Ta-V-Co compound TaVCo6 [Cmme, No. 67], superlattice with a 2 + 2 repeat by MACE-MPA-0 (machine-learned potential) => bulk modulus 210 GPa
Hg4TeSSe2 [P3m1, No. 156], superlattice with a 1 + 1 repeat by Stillinger-Weber (force field) => bulk modulus 51 GPa
MgSiS3 [Cc, No. 9] by PBEsol => bulk modulus 27 GPa
MoWS2Se2 [P-6m2, No. 187], superlattice with a 1 + 1 repeat by PET-OMAD-S+D3(BJ) (machine-learned potential) => bulk modulus 79 GPa
La-Ag compound LaAg2 [P6/mmm, No. 191] by PBEsol => bulk modulus 60 GPa
Cd4S2TeSe [Pm, No. 6], superlattice with a 1 + 1 repeat by Stillinger-Weber (force field) => bulk modulus 54 GPa
HgGeO3 [R-3c, No. 167] by MACE-MPA-0 (machine-learned potential) => bulk modulus 167 GPa
AlInGaP3 [Pm], 1 + 1 superlattice by MACE-MPA-0 (machine-learned potential) => bulk modulus 83 GPa
lutetium gold tin germanide Lu2Au2SnGe [P3m1, No. 156], superlattice with a 1 + 1 repeat by PET-OMAD-S (machine-learned potential) => bulk modulus 91 GPa
hafnium tin chloride HfSnCl8 [P-1, No. 2], superlattice with a 2 + 2 repeat by PET-OMAD-S+D3(BJ) (machine-learned potential) => bulk modulus 14 GPa
ruthenium platinum nickel silicide RuPtNi2Si4 [Pm, No. 6] by MACE-MPA-0 (machine-learned potential) => bulk modulus 177 GPa
Li2Cu2TiS4 [Cm], 2 + 2 superlattice by PET-OMAD-S (machine-learned potential) => bulk modulus 50 GPa
scandium aluminum gallium nitride Sc2AlGaN4 [P2/m, No. 10], superlattice with a 2 + 2 repeat by SevenNet-0 (machine-learned potential) => bulk modulus 229 GPa
In4AlGaAs4Sb2 [P3m1, No. 156], superlattice with a 1 + 1 repeat by PET-MAD-S 1.6 (machine-learned potential) => bulk modulus 53 GPa
BaSrCl4 [Pmmn], 2 + 2 superlattice by PET-MAD-S 1.6 (machine-learned potential) => bulk modulus 35 GPa
LaYBr3Cl3 [P-6, No. 174], superlattice with a 1 + 1 repeat by MACE-MPA-0 (machine-learned potential) => bulk modulus 26 GPa
MoWGe2Si2 [Amm2, No. 38], superlattice with a 1 + 1 repeat by MACE-MPA-0 (machine-learned potential) => bulk modulus 202 GPa
cesium potassium tin phosphide CsKSn2P2 [P3m1, No. 156], superlattice with a 1 + 1 repeat by PET-OMAD-S (machine-learned potential) => bulk modulus 28 GPa
Na2Mg2SbAs [Pccm, No. 49], superlattice with a 2 + 2 repeat by PET-MAD-S 1.6 (machine-learned potential) => bulk modulus 30 GPa
zirconium niobium nickel silicide Zr2NbNiSi4 [Pm, No. 6] by PET-OMat-S (machine-learned potential) => bulk modulus 145 GPa
In2PSb [P-4m2, No. 115] by PET-MAD-S 1.6 (machine-learned potential) => bulk modulus 52 GPa
vanadium tantalum titanium carbide V2TaTiC4 [P2/m, No. 10], superlattice with a 1 + 1 repeat by SevenNet-l3i5 (machine-learned potential) => bulk modulus 292 GPa
manganese cobalt nickel silicide Mn2CoNiSi2 [P-3m1, No. 164], superlattice with a 2 + 2 repeat by PET-OMat-S (machine-learned potential) => bulk modulus 175 GPa
Ga4SbPAs2 [Pm, No. 6], superlattice with a 1 + 1 repeat by GFN1-xTB (tight binding) => bulk modulus 59 GPa
Ga4P2SbAs [Pm], 2 + 2 superlattice by PET-OMAD-S (machine-learned potential) => bulk modulus 66 GPa
Cu-Co-Sn compound Cu2CoSn [Cmcm, No. 63] by SevenNet-0 (machine-learned potential) => bulk modulus 124 GPa
CdHg2Zn3S6 [Cm] by MACE-MPA-0 (machine-learned potential) => bulk modulus 57 GPa
manganese chromium nickel arsenide MnCrNi2As2 [Pm, No. 6], superlattice with a 2 + 2 repeat by PET-OMat-S (machine-learned potential) => bulk modulus 111 GPa
Cu2TlInSe2S2 [C2, No. 5], superlattice with a 1 + 1 repeat by PET-OMat-S (machine-learned potential) => bulk modulus 54 GPa
K4Cl2IBr [P2/m, No. 10], superlattice with a 1 + 1 repeat by MACE-MPA-0 (machine-learned potential) => bulk modulus 16 GPa
Al2SbAs [P-4m2, No. 115], superlattice with a 1 + 1 repeat by PBEsol => bulk modulus 58 GPa
Cd2ZnSeSTe [Pmn21, No. 31], superlattice with a 2 + 2 repeat by Stillinger-Weber (force field) => bulk modulus 60 GPa